Calculated properties

formula	space group	method	remark	average DOS within approximately ±0.2 eV of the Fermi level [states/eV per atom]
Ta2CuPdAl2	C2/m	DFT-PBEsol	doubtful: two programs disagree under PBEsol	0.673